First-principles data

| Compound | Case | Functional | Remark | Coverage-induced shift of the transition-state energy from its clean-surface value, both relative to the gas phase [eV] |
|---|---|---|---|---|
| reaction SiH3CH3* → CH3* + SiH3* on Co/Si-terminated CoSi(100) precovered with 1.9 (EtCp) per nm² | simulation cell of 1.56 nm² in the surface plane | optB88-vdW//rev-vdW-DF2 | the same calculation in rev-vdW-DF2 missed its lab check on clean surfaces' barriers; the clean surface was searched harder than the layer; the clean surface's cell may differ in width; the clean surface's value is doubtful | 0.11 |
| reaction Al(C2H5)3* → Al(C2H5)2* + C2H5* on Al/Ni-terminated NiAl(110) precovered with 3.0 Me-amd per nm² | 1.64 nm² cell, Me-amd: N,N'-dimethylacetamidinate | RPBE//rev-vdW-DF2 | the barrier may be too high, as the path starts above the reactants' lowest state; it binds differently on the clean surface; the clean surface's cell may differ in width | 4.60 |
| surface reaction Si₃H₈(ad) → SiH₃SiH₂(ad) + SiH₃(ad) on Si-terminated Mo₃Si(110) after deposition of 8.9 Si atoms/nm² | simulation cell of 1.35 nm² in the surface plane | rev-vdW-DF2 | this method missed its lab check on clean surfaces' barriers; it binds differently on the clean surface | 1.88 |
| reaction MoHCp(CO)3* → MoH(CO)3* + (Cp)* on Mo(110) precovered with 9.1 CO per nm² | simulation cell of 1.75 nm² in the surface plane | rev-vdW-DF2 | this method missed its lab check on clean surfaces' barriers; only an estimate, as no saddle converged; the clean surface's value is doubtful | 4.12 |
| SiH₃CH₃* dissociation to CH₃* and SiH₃* on the Si-terminated NbSi₂(101̄2) surface at a precoverage of 16.9 Nb nm⁻² | simulation cell of 1.53 nm² in the surface plane | optB88-vdW//rev-vdW-DF2 | the same calculation in rev-vdW-DF2 missed its lab check on clean surfaces' barriers; the surface itself rearranges; the layer rearranges into a lower form than its reference; the layer is metastable; the clean surface was searched harder than the layer; only an estimate, as no saddle converged | -2.21 |
| the reaction Ru(C2H5)Cp(CO)2* → Ru(C2H5)(CO)2* + (Cp)* on Ru(10-15) precovered with 1.8 (Cp) per nm² | 1.69 nm² cell | rev-vdW-DF2 | this method missed its lab check on clean surfaces' barriers; the barrier may be far too high, as the path may not begin at the reactant's lowest pose; DFT didn't follow the whole path; it binds differently on the clean surface; the clean surface's value is doubtful | 0.99 |
| reaction AlH3(N(CH3)3)* → AlH2(N(CH3)3)* + H* on Al-terminated RuAl(100) precovered with 1.9 dmbd per nm² | 1.61 nm² cell, dmbd: 2,3-dimethylbutadiene | rev-vdW-DF2 | this method missed its lab check on clean surfaces' barriers; the clean surface's cell may differ in width | 0.33 |
| the reaction Rh(acac)3* + O* → Rh(CH3C(O)CHC(CH2)O)(acac)2* + OH* on Rh(211) precovered with 5.6 O per nm² | 1.78 nm² cell, acac: acetylacetonate | RPBE//rev-vdW-DF2 | the clean surface's cell may differ in width | 1.11 |
| reaction SiH₃CH₃* → CH₃* + SiH₃* on Si-terminated C54-TiSi₂(111) precovered with 8.8 Br per nm² | simulation cell of 1.36 nm² in the surface plane | RPBE//rev-vdW-DF2 | the layer has a lower arrangement that the search missed; the surface itself rearranges; the search may have missed a lower arrangement of the layer; may include a further rebuilding of the surface; the layer is metastable; only an estimate, as no saddle converged; it binds differently on the clean surface | 2.33 |
| Si₃H₈* → SiH₃SiH₂SiH₂* + H* on Cl-precovered, Si-terminated tetragonal MoSi₂(112) (8.1 Cl/nm²) | simulation cell of 1.24 nm² in the surface plane | optB88-vdW//rev-vdW-DF2 | the same calculation in rev-vdW-DF2 missed its lab check on clean surfaces' barriers; the layer has a lower arrangement that the search missed; the surface itself rearranges; the layer rearranges into a higher form than its reference, and a lower one may exist; may include a further rebuilding of the surface; it binds differently on the clean surface | 1.36 |
| surface reaction Co(CH₂CHCH₂)(CO)₃(ad) → Co(CO)₃(ad) + CH₂CHCH₂(ad) on Si-terminated CoSi₂(111) after deposition of 16.1 Si atoms/nm² | simulation cell of 1.49 nm² in the surface plane | RPBE//rev-vdW-DF2 | it binds differently on the clean surface; the clean surface's value is doubtful | 0.02 |
| the reaction Ir(MeCp)(cod)* → Ir(cyclo[C(CH2)CHCHCHCH])(cod)* + H* on Ir(211) precovered with 1.1 (MeCp) per nm² | 1.82 nm² cell, cod: 1,5-cyclooctadiene | optB88-vdW//rev-vdW-DF2 | the same calculation in rev-vdW-DF2 missed its lab check on clean surfaces' barriers; it binds differently on the clean surface | 0.46 |
| reaction AlI3* → AlI2* + I* on Al-terminated θ-CuAl2(001) precovered with 15.7 Al per nm² | simulation cell of 1.46 nm² in the surface plane | RPBE//rev-vdW-DF2 | the clean surface's value is doubtful | 0.13 |
| surface reaction Si₃H₈(ad) → SiH₃SiH₂(ad) + SiH₃(ad) on Si-terminated TaSi₂(101̄2) after deposition of 11.8 Si atoms/nm² | simulation cell of 1.53 nm² in the surface plane | rev-vdW-DF2 | this method missed its lab check on clean surfaces' barriers; it binds differently on the clean surface; the clean surface's value is doubtful | 1.55 |
| reaction Rh(CH2CHCH2)(CO)2* → Rh(CH2CHCH2)(CO)* + CO* on Si-terminated MnP-type RhSi(011) (axes b < a < c) precovered with 3.8 N(CH3)2 per nm² | simulation cell of 1.58 nm² in the surface plane | RPBE//rev-vdW-DF2 | the clean surface's value is doubtful | 2.35 |
| reaction AlH3(N(CH3)3)* → AlH3* + N(CH3)3* on Al-terminated Al3Ta(110) precovered with 15.1 F per nm² | simulation cell of 1.4 nm² in the surface plane | RPBE//rev-vdW-DF2 | the layer has a lower arrangement that the search missed; the surface itself rearranges; counts from the reactant's rearranged layer; the top may be too high, as its layer is in a higher form than the reactant's; the search may have missed a lower arrangement of the layer; may include a further rebuilding of the surface; only an estimate, as no saddle converged; it binds differently on the clean surface | 0.50 |